Ti2ZnGa3 (Cmmm), (010) surface, ending in Ga over Ti by DFT (r2SCAN) => surface energy σ 1.5 J/m^2
Cu₃MnS₄ (I4̄2m, No. 121), (101)-oriented surface, terminated by a half-occupied layer of Cu, with S, Cu, S and Mn beneath by DFT (r2SCAN) => surface energy σ 0.6 J/m^2
V₅Ge₃ (P6₃/mcm, No. 193), (101̄0)-oriented surface, Ge-terminated, with V beneath by DFT (r2SCAN) => surface energy σ 2.0 J/m^2
SrBON (P21/c), (011) surface, ending in SrN over SrO by DFT (r2SCAN) => surface energy σ 1.0 J/m^2
double perovskite Ca₂ScSbO₆, (010)-oriented surface, terminated by 2 O, with Ca beneath by DFT (r2SCAN) => surface energy σ 1.5 J/m^2
pentaniobium trisilicide (I4/mcm, No. 140), (100)-oriented surface, Nb-terminated, with Si beneath by DFT (r2SCAN) => surface energy σ 2.6 J/m^2
nickel(II) perrhenate (C2/m, No. 12), (111̄)-oriented surface, O-terminated, with O and O beneath by r²SCAN+U+rVV10 => surface energy σ 0.4 J/m^2
anatase titanium(IV) oxide, (100)-oriented surface, TiO₂-terminated, with TiO₂ beneath by DFT (r2SCAN) => surface energy σ 0.8 J/m^2 [observed: TiO2 (anatase, I41/amd): mean surface energy = 0.74 J/m² (anhydrous surface)]
β-quartz-type aluminium orthophosphate, (101̄0)-oriented surface, terminated by a half-occupied layer of AlP, with 2 O beneath by DFT (r2SCAN) => surface energy σ 1.7 J/m^2
InGeSbO₆ (P4₂nm, No. 102), (110)-oriented surface, terminated by 2 O, with O beneath by DFT (r2SCAN) => surface energy σ 1.2 J/m^2
Pd5InP (P4/mmm), (112) surface, ending in 2 Pd over PdInP by DFT (r2SCAN) => surface energy σ 1.4 J/m^2
PrRe4Si2 (Cmmm), (010) surface, ending in half a plane of Pr over Si by DFT (r2SCAN) => surface energy σ 1.8 J/m^2
Pd2As (Cmc21), (100) surface, ending in Pd2As over Pd2As by DFT (r2SCAN) => surface energy σ 1.1 J/m^2
Ta2PdS6 (C2/m), (20-1) surface, ending in S over 2 S by r²SCAN+rVV10 => surface energy σ 0.2 J/m^2
TiP₂S₆ (Fdd2, No. 43), (100)-oriented surface, terminated by a half-occupied layer of S, with S, P, a half-occupied layer of S and Ti beneath by DFT (r2SCAN) => surface energy σ 0.2 J/m^2
Ca₃Si₂As₄ (P2₁/c, No. 14), (010)-oriented surface, Ca₂As-terminated, with As beneath by DFT (r2SCAN) => surface energy σ 0.9 J/m^2
Magnéli phase tetravanadium heptoxide, (134)-oriented surface, terminated by 3 O (out of 7 O), with a half-occupied layer of V, 4 O (out of 7 O) and 7 O beneath by DFT (r2SCAN) => surface energy σ 1.2 J/m^2
Y2Cu2O5 (Pnma), (010) surface, ending in Y over 2 O by DFT (r2SCAN) => surface energy σ 2.0 J/m^2
K2MoO4 (C2/m), (001) surface, ending in 2 O over KMo by DFT (r2SCAN) => surface energy σ 0.3 J/m^2
Mg₃PdGa₃ (C2/m, No. 12), (100)-oriented surface, terminated by a half-occupied layer of Mg, with Pd beneath by DFT (r2SCAN) => surface energy σ 1.1 J/m^2
HfNb2C2 (Immm), (011) surface, ending in Nb over C by DFT (r2SCAN) => surface energy σ 2.6 J/m^2
Ta₂Mo₂C₃ (C2/m, No. 12), (001)-oriented surface, Mo-terminated, with C beneath by DFT (r2SCAN) => surface energy σ 2.4 J/m^2
PbSb2O6-type calcium metaantimonate, (0001)-oriented surface, terminated by a half-occupied layer of Ca, with 3 O beneath by DFT (r2SCAN) => surface energy σ 0.9 J/m^2
Ag₂ZnSiO₄ (Pc, No. 7), (010)-oriented surface, O-terminated, with AgZnO beneath by DFT (r2SCAN) => surface energy σ 0.7 J/m^2
Nb₄VS₈ (P6₃/mmc, No. 194), (101̄0)-oriented surface, terminated by a half-occupied layer of Nb, with 2 S beneath by DFT (r2SCAN) => surface energy σ 1.2 J/m^2
MgAl10O16 (R3m), (11-20) surface, ending in half a plane of Al4O8 over MgAl6O8 by DFT (r2SCAN) => surface energy σ 2.0 J/m^2
Cu2TeS3 (Cc), (010) surface, ending in CuS over S by DFT (r2SCAN) => surface energy σ 0.3 J/m^2
CaNiIn₄ (Cmcm, No. 63), (010)-oriented surface, terminated by a half-occupied layer of In, with In beneath by DFT (r2SCAN) => surface energy σ 0.8 J/m^2
rock-salt MgS (Fm-3m), (110) surface, ending in half a plane of MgS over MgS by DFT (r2SCAN) => surface energy σ 0.8 J/m^2
K₂Co(HPO₃)₂·2H₂O (C2/m, No. 12), (001)-oriented surface, H-terminated, with O beneath by r²SCAN+U => surface energy σ 0.1 J/m^2
tetragonal sodium tetrathiophosphate (P4̄2₁c, No. 114), (101)-oriented surface, terminated by a half-occupied layer of Na, with Na beneath by DFT (r2SCAN) => surface energy σ 0.3 J/m^2
Eu₂In (Pnma, No. 62), (100)-oriented surface, Eu-terminated, with Eu beneath by DFT (r2SCAN) => surface energy σ 0.7 J/m^2